Crystal, System, Theory, Remark, Result
In₂O₃ in the amorphous state, "In atom (bonded to 6 O; 2.89 Å from the defect) at interstitial H (charge -1; as a hydroxyl; nearest metals In at 2.5 Å, In at 2.6 Å, In at 2.8 Å, In at 2.9 Å and In at 3.0 Å)", r²SCAN, "not checked against measurements; a learned potential made the glass; it may ionize in a larger cell; metals trap two of the electrons, and in HSE06 such forms are almost never as stable as charge +1; includes a lasting rearrangement of the glass; without the cell's charged background, about 0.2 eV higher per unit of positive charge; with the core hole its sign may differ", "In 1s binding energy shift without final-state effects, relative to the In average in the defect-free film -0.21 eV; In 1s binding energy shift in the initial-state approximation, relative to the same atom without the defect 0.10 eV"
amorphous In-Ga-Zn-O (In:Ga:Zn = 10:1:1), "O atom (neighbours In at 2.12 Å (which has 6 O), In at 2.18 Å (6 O), In at 2.20 Å (6 O), In at 2.30 Å (6 O)), defect-free, melt-quenched sample 7, broadened by 1 eV, energy scale aligned to the experimental peak of ZnO", r²SCAN with a full core hole, such values missed their lab check; a learned potential made the glass, "oxygen K-edge photoabsorption onset (defined by σ reaching 0.25 Mb) 531.73 eV; O K-edge XAS intensity-weighted average energy (IWAE, 528–548 eV) 538.23 eV; energy position of peak 1 of 3 in the O K-edge X-ray absorption near-edge structure 533.4 eV; position of the 2nd of 3 oxygen K-edge absorption peaks 538.7 eV; O K-edge photoabsorption peak location (no. 3 of 3) 544.5 eV"
amorphous GaZnO_x (Ga/Zn = 1/1), "O atom (bonded to 1 Ga and 3 Zn; 3.92 Å from the defect) at an O vacancy (charge 0; the missing O was bonded to 1 Ga and 2 Zn; nearest metals Ga at 1.5 Å, Zn at 1.6 Å, Zn at 1.7 Å, Zn at 3.5 Å and Zn at 3.6 Å)", LAK on r²SCAN geometries, such values missed their lab check; a learned potential made the glass, C_Q(¹⁷O) -2.39 MHz
"yttrium-substituted tetragonal HfO₂ (P42/nmc) with a cation doping level of 12.5%, a compensating vacancy concentration of 3.12% of O sites and sequential dopant filling of adjacent cation layers parallel to (010) of the ferroelectric phase", "Hf₂₈Y₄O₆₂ supercell, zero stress", r²SCAN+rVV10, "not checked against measurements; the tetragonal cell is distorted, and is tetragonal only on average", average ion-clamped dielectric constant ε_∞ 4.62
B replacing Si near the interface of a SiO₂ overlayer on Si₃N₄, "0.8 Å from interface 2 in a-SiO₂, coordinated by 1 N and 3 O", HSE06, one site in one model; this method missed its lab check, (0/-1) charge transition level above the a-Si₃N₄ VBM 0.36 eV; conduction band minimum of amorphous Si₃N₄ minus the (0/-1) charge transition level 4.08 eV; (0/-1) charge transition level above the a-SiO₂ VBM 2.70 eV; conduction band minimum of amorphous SiO₂ minus the (0/-1) charge transition level 4.78 eV
hydroxylated α-Al₂O₃(0001) slab carrying 15.3 bridging OH groups per square nanometer of surface, "C atom (in C4H10AlO2; bonded to 3 H and O) of the adsorbed product of the step O-AlMe(OiPr)* + H2O2 → O-Al(OMe)(OiPr)* + H2O (earlier: AlMe2(OiPr) monomer binds at O-H and loses Me as CH4), coverage = 0.73/nm2", HSE06 ΔSCF on r²SCAN+rVV10 geometries, "its lab check passed, but had no case like this; the product may have lower forms", "E_B(C 1s) (adsorbate-free surface E_vac = 0, calibrated to one experimental line) 290.23 eV"
atomic I adsorbed on Al-terminated D023-ZrAl3(110), -, rev-vdW-DF2, -, adsorption-induced change in zero-point energy 0.01 eV; net charge of the adsorbed species by Bader analysis -0.73 e; change in work function due to adsorption of one adsorbate per 1.47 nm² 0.10 eV; upper end of the adsorbate's harmonic vibrational spectrum 108 cm^-1
reaction RuCp2* → Ru(Cp)* + (Cp)* on Al-terminated RuAl(100) precovered with 2.5 (Cp) per nm², slab cell with a surface area of 1.61 nm², r²SCAN+rVV10//rev-vdW-DF2, "the same calculation in rev-vdW-DF2 missed its lab check on clean surfaces' barriers; only an estimate, as no saddle converged; the clean surface's value is doubtful", difference in gas-referenced transition-state energy between the covered and clean surfaces (covered − clean) 0.98 eV